- near-interface O vacancy with 2 N substituted for 2 O beside it, for amorphous HfO2 on amorphous In3GaZn2O8, 0.5 Å into the amorphous In3GaZn2O8 from interface 1: DFT-HSE06 (remark: one site in one model; one charge is only metastable; the glass itself may hold the carrier; involves a charge at which two N have bonded as N2 or its anion; the defect moves or rebonds away from this site; this method missed its lab check) (+5/-2) charge transition level above the a-In3GaZn2O8 VBM 2.34 eV